According to r2SCAN+U, Ba4FeRuO8 (Cmmm) (at 300 K) has a κ_L along a in a single 100 nm grain of 3.8 W/m-K, a b-axis lattice thermal conductivity of a single 100 nm grain of 2.2 W/m-K and a κ_L ∥ c (within one 100 nm grain) of 3.7 W/m-K. According to r2SCAN+U, KCoO₂ (P4/nmm, tetragonal) (T = 600 K) has a κ_L along a in a single 100 nm grain of 4.2 W/m-K, a b-axis lattice thermal conductivity of a single 100 nm grain of 4.2 W/m-K and a κ_L ∥ c (within one 100 nm grain) of 1.9 W/m-K. According to r²SCAN, RbLaW2O8 (C2/m) (at 300 K) has a κ_L along a in a single 100 nm grain of 1.8 W/m-K, a b-axis lattice thermal conductivity of a single 100 nm grain of 1.8 W/m-K and a κ_L ∥ c (within one 100 nm grain) of 1.9 W/m-K. According to r2SCAN+U, Li7UO6 (R3) (at 300 K) has a κ_L along a in a single 100 nm grain of 2.6 W/m-K, a b-axis lattice thermal conductivity of a single 100 nm grain of 2.6 W/m-K and a κ_L ∥ c (within one 100 nm grain) of 3.4 W/m-K. At the r2SCAN+U+rVV10 level, alpha-cobaltous iodide (P-3m1, trigonal) (T = 300 K) shows a κ_L along a in a single 100 nm grain of 2.4 W/m-K, a b-axis lattice thermal conductivity of a single 100 nm grain of 2.4 W/m-K and a κ_L ∥ c (within one 100 nm grain) of 0.39 W/m-K. At the r²SCAN level, CdBeO₂ (I-42d, tetragonal) (T = 300 K) shows a κ_L along a in a single 100 nm grain of 5.4 W/m-K, a b-axis lattice thermal conductivity of a single 100 nm grain of 5.4 W/m-K and a κ_L ∥ c (within one 100 nm grain) of 4.6 W/m-K. According to r²SCAN, wurtzite-stannite Cu₂MnSiS₄ (T = 600 K) has a κ_L along a in a single 100 nm grain of 1.4 W/m-K, a b-axis lattice thermal conductivity of a single 100 nm grain of 1.2 W/m-K and a κ_L ∥ c (within one 100 nm grain) of 1.5 W/m-K. At the r²SCAN level, double half-Heusler Ti₂Ni₂InSb (T = 300 K) shows a κ_L along a in a single 100 nm grain of 7.5 W/m-K, a b-axis lattice thermal conductivity of a single 100 nm grain of 7.5 W/m-K and a κ_L ∥ c (within one 100 nm grain) of 6.7 W/m-K. At the r²SCAN level, MgVO(AsO₄) (P2₁2₁2₁, orthorhombic) (T = 300 K) shows a κ_L along a in a single 100 nm grain of 1.3 W/m-K, a b-axis lattice thermal conductivity of a single 100 nm grain of 1.3 W/m-K and a κ_L ∥ c (within one 100 nm grain) of 1.8 W/m-K. According to r²SCAN, perovskite TbRhO₃ (T = 300 K) has a κ_L along a in a single 100 nm grain of 4.7 W/m-K, a b-axis lattice thermal conductivity of a single 100 nm grain of 4.1 W/m-K and a κ_L ∥ c (within one 100 nm grain) of 3.8 W/m-K. At the r²SCAN level, distrontium cerium oxide (Pbam, orthorhombic) (T = 600 K) shows a κ_L along a in a single 100 nm grain of 2.1 W/m-K, a b-axis lattice thermal conductivity of a single 100 nm grain of 2.1 W/m-K and a κ_L ∥ c (within one 100 nm grain) of 3.2 W/m-K. According to r²SCAN, Mg₂Si₂As₃P (C2, monoclinic) (T = 300 K) has a κ_L along a in a single 100 nm grain of 6.5 W/m-K, a b-axis lattice thermal conductivity of a single 100 nm grain of 7.0 W/m-K and a κ_L ∥ c (within one 100 nm grain) of 6.7 W/m-K. At the r2SCAN+rVV10 level, MgCd₄Te₅ (I-4m2, tetragonal) (T = 300 K) shows a κ_L along a in a single 100 nm grain of 2.0 W/m-K, a b-axis lattice thermal conductivity of a single 100 nm grain of 2.0 W/m-K and a κ_L ∥ c (within one 100 nm grain) of 1.3 W/m-K. At the r²SCAN level, Ca₂MnWN₄ (Pmn2₁, orthorhombic) (T = 600 K) shows a κ_L along a in a single 100 nm grain of 3.7 W/m-K, a b-axis lattice thermal conductivity of a single 100 nm grain of 2.4 W/m-K and a κ_L ∥ c (within one 100 nm grain) of 3.8 W/m-K. According to r²SCAN, Ba₄CaF₁₀ (I4/m, tetragonal) (T = 300 K) has a κ_L along a in a single 100 nm grain of 1.6 W/m-K, a b-axis lattice thermal conductivity of a single 100 nm grain of 1.6 W/m-K and a κ_L ∥ c (within one 100 nm grain) of 1.7 W/m-K. According to r2SCAN+U, CuCoO₃ (R-3, rhombohedral) (T = 600 K) has a κ_L along a in a single 100 nm grain of 9.4 W/m-K, a b-axis lattice thermal conductivity of a single 100 nm grain of 9.4 W/m-K and a κ_L ∥ c (within one 100 nm grain) of 10 W/m-K. At the r²SCAN level, Na2Mg(SeO4)2·2H2O (P-1) (at 300 K) shows a κ_L along a in a single 100 nm grain of 2.0 W/m-K, a b-axis lattice thermal conductivity of a single 100 nm grain of 1.7 W/m-K and a κ_L ∥ c (within one 100 nm grain) of 1.2 W/m-K. At the r²SCAN level, SrHfWO₆ (P-31c, trigonal) (T = 300 K) shows a κ_L along a in a single 100 nm grain of 3.2 W/m-K, a b-axis lattice thermal conductivity of a single 100 nm grain of 3.2 W/m-K and a κ_L ∥ c (within one 100 nm grain) of 1.8 W/m-K. At the r²SCAN level, NaAlP₂S₆ (Fdd2, orthorhombic) (T = 300 K) shows a κ_L along a in a single 100 nm grain of 0.92 W/m-K, a b-axis lattice thermal conductivity of a single 100 nm grain of 1.5 W/m-K and a κ_L ∥ c (within one 100 nm grain) of 1.7 W/m-K. According to r²SCAN, π-erbium borate (T = 300 K) has a κ_L along a in a single 100 nm grain of 3.0 W/m-K, a b-axis lattice thermal conductivity of a single 100 nm grain of 2.7 W/m-K and a κ_L ∥ c (within one 100 nm grain) of 3.5 W/m-K. According to r2SCAN+rVV10, ytterbium oxide bromide (P4/nmm, tetragonal) (T = 600 K) has a κ_L along a in a single 100 nm grain of 3.6 W/m-K, a b-axis lattice thermal conductivity of a single 100 nm grain of 3.6 W/m-K and a κ_L ∥ c (within one 100 nm grain) of 0.27 W/m-K. According to r2SCAN+rVV10, Ba₂InAlSe₅ (Cmc2₁, orthorhombic) (T = 300 K) has a κ_L along a in a single 100 nm grain of 1.3 W/m-K, a b-axis lattice thermal conductivity of a single 100 nm grain of 0.42 W/m-K and a κ_L ∥ c (within one 100 nm grain) of 0.60 W/m-K. According to r²SCAN, La2NSeF (C2/m) (at 600 K) has a κ_L along a in a single 100 nm grain of 0.89 W/m-K, a b-axis lattice thermal conductivity of a single 100 nm grain of 2.2 W/m-K and a κ_L ∥ c (within one 100 nm grain) of 1.1 W/m-K. According to r2SCAN+U+rVV10, CsW₃Br₃Cl₄ (P-31c, trigonal) (T = 300 K) has a κ_L along a in a single 100 nm grain of 0.28 W/m-K, a b-axis lattice thermal conductivity of a single 100 nm grain of 0.28 W/m-K and a κ_L ∥ c (within one 100 nm grain) of 0.25 W/m-K. At the r²SCAN level, Zr₂Pt₂GaBi (I-42d, tetragonal) (T = 600 K) shows a κ_L along a in a single 100 nm grain of 2.8 W/m-K, a b-axis lattice thermal conductivity of a single 100 nm grain of 2.8 W/m-K and a κ_L ∥ c (within one 100 nm grain) of 2.5 W/m-K. According to r2SCAN+rVV10, InGeTe₃ (P-31m, trigonal) (T = 600 K) has a κ_L along a in a single 100 nm grain of 0.94 W/m-K, a b-axis lattice thermal conductivity of a single 100 nm grain of 0.94 W/m-K and a κ_L ∥ c (within one 100 nm grain) of 0.28 W/m-K. At the r²SCAN level, Ba₃TiSn₂O₉ (P-3m1, trigonal) (T = 600 K) shows a κ_L along a in a single 100 nm grain of 2.8 W/m-K, a b-axis lattice thermal conductivity of a single 100 nm grain of 2.8 W/m-K and a κ_L ∥ c (within one 100 nm grain) of 2.8 W/m-K. According to r²SCAN, lithium zinc orthogermanate (Pmn2₁, orthorhombic) (T = 600 K) has a κ_L along a in a single 100 nm grain of 7.8 W/m-K, a b-axis lattice thermal conductivity of a single 100 nm grain of 3.2 W/m-K and a κ_L ∥ c (within one 100 nm grain) of 5.0 W/m-K. At the r²SCAN level, enargite-type copper selenophosphate (T = 300 K) shows a κ_L along a in a single 100 nm grain of 1.5 W/m-K, a b-axis lattice thermal conductivity of a single 100 nm grain of 1.3 W/m-K and a κ_L ∥ c (within one 100 nm grain) of 1.7 W/m-K. According to r2SCAN+rVV10, Ag₂In₂TeS₃ (C2, monoclinic) (T = 300 K) has a κ_L along a in a single 100 nm grain of 0.57 W/m-K, a b-axis lattice thermal conductivity of a single 100 nm grain of 0.44 W/m-K and a κ_L ∥ c (within one 100 nm grain) of 0.52 W/m-K. At the r²SCAN level, strontium yttrate (Cmcm, orthorhombic) (T = 300 K) shows a κ_L along a in a single 100 nm grain of 8.9 W/m-K, a b-axis lattice thermal conductivity of a single 100 nm grain of 4.7 W/m-K and a κ_L ∥ c (within one 100 nm grain) of 3.8 W/m-K. According to r2SCAN+U, NaFe₂(HPO₄)(PO₄) (P-1, triclinic) (T = 300 K) has a κ_L along a in a single 100 nm grain of 1.2 W/m-K, a b-axis lattice thermal conductivity of a single 100 nm grain of 1.0 W/m-K and a κ_L ∥ c (within one 100 nm grain) of 0.91 W/m-K.